the aqueous cleavage of the Si-P bond of SiF3-PH2 (a cluster model of phosphorus-doped silicon) by F⁻, 3 further explicit waters, etchant at 1 mol/L, associative path; DLPNO-CCSD(T)/CBS//B3LYP-D4 plus ωB97M-V/SMD solvation (remark: this method missed its lab check; the change with temperature is unreliable); lg(k/s⁻¹) per bond from Eyring theory at 80 °C and c(etchant) = 1 mol/L: 1.7
reaction NiCp(NO)* → Ni(Cp)* + NO* on Ni/Si-terminated NiSi(111) precovered with 2.6 H per nm², in-plane cell area 1.16 nm²; r2SCAN+rVV10//rev-vdW-DF2 (remark: the same calculation in rev-vdW-DF2 missed its lab check on clean surfaces' barriers; the layer rearranges into a higher form than its reference, and a lower one may exist); forward barrier E_a,fwd, referenced to the adsorbed reactant: 0.42 eV; E_TS relative to the gas-phase reactant: -2.42 eV; ΔE_TS relative to the clean surface (gas-phase reference for both): 0.48 eV
IrAl in Pm-3m, Hf replacing Ir; r²SCAN; Bader charge on Hf: 1.18 e; local magnetic moment on Hf: 0.48 Bohr magnetons; relaxation volume ΔV_rel: 10.0 Å^3; closest Hf-Al contact: 2.71 Å; closest Hf-Ir contact: 2.96 Å
Ga₂O₃ with an amorphous structure, Ga atom (bonded to 5 O at 1.89 to 2.16 Å) (the higher in coupling of 2 such), no defects, quench #6; r²SCAN (remark: such values missed their lab check; a learned potential made the glass); ⁷¹Ga quadrupolar coupling constant C_Q: 20.0 MHz; electric field gradient asymmetry parameter: 0.37
C₂H₄ on the Al-terminated (110) surface of D0₂₃ ZrAl₃; r2SCAN+rVV10//rev-vdW-DF2 (remark: the same calculation in rev-vdW-DF2 missed its lab check); adsorption energy E_ads (negative = bound): -1.08 eV; ΔE_form (ref. CH₄(g) and H₂(g)): 1.54 eV
pseudomorphic Si₀.₅Ge₀.₅ layer on the Si(001) substrate, Ge atom (bonded to 2 Si at 2.41 to 2.53 Å and 1 Ge at 2.45 Å; 2.1 Å from the defect's centre; 6.3 Å into the Si0.5Ge0.5 from the interface) at a Ge vacancy (charge 0; 7.8 Å into the Si0.5Ge0.5 from the interface) in a stack; r2SCAN ΔSCF on HSE06 geometries (remark: atoms' shifts narrowly missed their lab check; one small model of the interface); ΔBE(Ge 2p) vs. the interior average of defect-free Si₀.₅Ge₀.₅: -0.24 eV
wurtzite GaN, interstitial Ir, charge +2, spin 1/2, about Cs symmetry, nucleus: Ir with 3 N at 1.74 to 2.18 Å and 4 Ga at 2.33 to 2.73 Å, part of the defect and with the most spin; PBEsol on HSE06 geometries (remark: transition-metal guests' couplings missed their lab check; this charge is never the stable one; the orbital term is left out, and may be large; the isotropic part lacks core polarization); anisotropic ¹⁹³Ir hyperfine constant b (A∥ = a + 2b): -17.2 MHz
CH₂CHCC on Al/Ru-terminated RuAl(110); rev-vdW-DF2 (remark: this method missed its lab check); ΔE_form (ref. CH₄(g) and H₂(g)): 4.18 eV
SiI₂* on CsCl-structured RuSi(110), Ru/Si-terminated, precovered with 10.3 Si nm⁻², in-plane cell area 0.97 nm²; optB88-vdW//rev-vdW-DF2 (remark: the same calculation in rev-vdW-DF2 missed its lab check on clean surfaces); adsorption energy E_ads (negative = bound): -2.77 eV
clean Mo(110) surface, band of the symmetric Mo-F stretch of F bonded to three Mo (2 modes per cell) at the reacting site before the step WF4* → WF3* + F* (earlier: WF6 dissociates at its bond to F, then the fragment gives F to the face), in-plane cell area of 1.1 nm²; rev-vdW-DF2 (remark: not checked against measurements); infrared band strength per cell for out-of-plane polarisation: 4.7 km/mol
ordered In₀.₅Al₀.₅P in P-4m2, Li replacing In; HSE06 (remark: may be too deep); luminescence band width at room temperature for capture of an electron by the defect with charge -1: 0.27 eV
CO₂* → CO* + O* on Si-terminated tetragonal MoSi₂(112) with 12.1 O/nm² preadsorbed, in-plane cell area 1.24 nm²; harmonic transition-state theory on rev-vdW-DF2 (remark: this method missed its lab check on clean surfaces' barriers; the surface itself rearranges; the layer rearranges into a higher form than its reference, and a lower one may exist; the layer has a lower arrangement that the search missed; the barrier may be too high, as the path starts above the reactants' lowest state; may include a further rebuilding of the surface); 200 °C forward rate constant, log10(k/s⁻¹): 3.3; 300 °C forward rate constant, log10(k/s⁻¹): 5.5; 400 °C forward rate constant, log10(k/s⁻¹): 7.0